First-principles data

monoclinic Ca₂Mg₂PAsI₂ (space group P2/m, monoclinic) by r²SCAN => mean atomic volume 28.1 Å³ per atom